Computed values

We ran GGA-PBEsol on the (010) facet of rubidium lutetium fluoride Rb3LuF6 (space group C2/m, no. 12) (t_film = 6.6 Å) and found that its valence band maximum below the vacuum level is 6.2 eV.
When the (100) surface of Ba2YTaO6 (space group I4/m) (11.8 Å film) is calculated with r²SCAN, the valence band maximum below the vacuum level is 5.8 eV.
We ran MS0 on the (001) MgSi2O5 surface (space group Cmcm, no. 63) (t_film = 14.4 Å) and found that its valence band maximum below the vacuum level is 7.5 eV.
When the (001) facet of molybdenum indium oxide MoInO4 (space group P2_1/c, no. 14) (t_film = 7.3 Å) is calculated with TASK, the valence band maximum below the vacuum level is 6.5 eV.
When a 2D sheet of PbGeI4 (space group C2/m, no. 12) (4L) is calculated with r2SCAN+rVV10, the valence band maximum below the vacuum level is 6.2 eV.
When the (010) facet of lithium azide (LiN3) (t_film = 11.5 Å) is calculated with r²SCAN, the valence band maximum below the vacuum level is 6.0 eV.
When the (001) facet of scandium chromium oxide ScCrO3 (space group Pnma, no. 62) (t_film = 7.5 Å) is calculated with GGA-PBEsol (remark: not the ground state), the valence band maximum below the vacuum level is 4.3 eV.
When the (010) surface of CsLiCdO2 (space group P-1) (16.9 Å film) is calculated with SCAN+rVV10, the valence band maximum below the vacuum level is 3.9 eV.
When the (100) surface of LaSe2 (space group Immm) (4.3 Å film) is calculated with SCAN, the valence band maximum below the vacuum level is 5.2 eV.
We ran DFT-LDA on a (110) thin film of Ga2NP (thickness t ≈ 9 Å (ordered-cell indices)) and found that its valence band maximum below the vacuum level is 5.6 eV.
We ran HISS on a (001) thin film of rubidium titanium selenide RbTiSe2 (~8 Å thick, indexed on the ordered crystal's axes, outermost Se replaced by S) and found that its valence band maximum below the vacuum level is 5.3 eV.
We ran TPSS on the (001) α-PbCl2 surface (t_film = 10.0 Å) and found that its valence band maximum below the vacuum level is 7.2 eV.